Computed values

With r²SCAN+SOC, we obtain for trigonal Zn<sub>4</sub>Sc<sub>3</sub>Si<sub>2</sub> (#157) a density of states within about 0.4 eV of the Fermi energy of 0.346 states/eV per atom.
Calculations on neutral interstitial C in tetragonal InNiSc<sub>2</sub> (#123) (32-atom simulation cell) with HSE06 yield a density of states within about 0.4 eV of the Fermi energy of 0.365 states/eV per atom.
With r²SCAN+D3(BJ)+SOC, we obtain for Pt substituting for Al (next to 6 Al and 8 Ru) in Ru2Al3 (I4/mmm) (16.7% Pt) a density of states within about 0.4 eV of the Fermi energy of 0.384 states/eV per atom.
Calculations on neutral interstitial H in rhombohedral BiSnCa<sub>2</sub>O<sub>6</sub> (#146) (30-atom simulation cell) with HSE06 yield a density of states within about 0.4 eV of the Fermi energy of 0.013 states/eV per atom.
With HSE06, we obtain for Sn incorporated on the Nb sublattice in D022 Al<sub>3</sub>Nb (1 in every 9 substituted) a density of states within about 0.4 eV of the Fermi energy of 0.224 states/eV per atom.
With GAM, we obtain for W substituting for Nb in Ta5Nb2MoC8 (C2/m) (1 in 4) a density of states within about 0.4 eV of the Fermi energy of 0.346 states/eV per atom.
Calculations on a neutral Sn vacancy in Y5Rh2Sn (Fmmm) (32-atom cell) with PBEsol yield a density of states within about 0.4 eV of the Fermi energy of 0.918 states/eV per atom.
Calculations on orthorhombic SnZr<sub>4</sub> (#74) with r²SCAN+D3(BJ) yield a density of states within about 0.4 eV of the Fermi energy of 1.047 states/eV per atom.
Calculations on 1T-NbSe<sub>2</sub> with r²SCAN yield a density of states within about 0.4 eV of the Fermi energy of 0.526 states/eV per atom.
Calculations on tetragonal ordered Zr<sub>0.25</sub>Ti<sub>0.75</sub>Au (#99) with AM05 yield a density of states within about 0.4 eV of the Fermi energy of 0.621 states/eV per atom.
With r²SCAN+SOC, we obtain for a neutral Sb-on-Y antisite in YNi4Sb2 (P42/mnm) (28-atom cell) a density of states within about 0.4 eV of the Fermi energy of 0.763 states/eV per atom.
Calculations on Mo incorporated on the Pd sublattice (10-fold site) in orthorhombic Pd<sub>3</sub>S (#63) (1 in every 24 substituted) with vdW-DF-cx yield a density of states within about 0.4 eV of the Fermi energy of 0.588 states/eV per atom.